crystal; space group; case; theory; remark; result
K₄NaCsI₆; C2/m; -; PET-OMAD-S+D3(BJ) (machine-learned potential); -; "S-wave velocity of the polycrystalline material 1.319 km/s; θ_D from elastic constants 128.3 K"
ordered W₀.₅Mo₀.₅Pt; Cmmm; -; PET-OMAD-S (machine-learned potential); -; formation enthalpy -0.3 eV atom⁻¹
GaAuSSe; Cm; on the lattice of InGaSSe; rVV10; -; "mean nearest-neighbour distance 2.372 angstrom; ⟨d_NN⟩ (Au site, 4-fold coordination) 2.515 angstrom"
WHfSe₂Te₂; P-6m2; -; r2SCAN+rVV10; without LO-TO splitting; highest phonon wavenumber at q = 0 (without LO–TO splitting) 278 cm-1
Cu₂SrGeS₂Se₂; C2; -; HSE06; -; "calculated E_g^dir 1.989 eV; hole effective mass m_h* harmonically averaged over directions 0.866 m0"
Al₂Ir₂La; I4/mmm; -; MACE-MPA-0 (machine-learned potential); -; "isotropic shear modulus μ (Hill approximation) 46.72 GPa; Hill-averaged Young's modulus 121.7 GPa; elastic stiffness c11 176.2 GPa; elastic stiffness c12 78.64 GPa; elastic stiffness c13 69.88 GPa; elastic stiffness c33 140.6 GPa"
AuKI₂; C2/m; -; r2SCAN; -; m_e* 0.36 m0
Ti7Mo; P4/mmm; -; r2SCAN; -; V/N 17 Å3/atom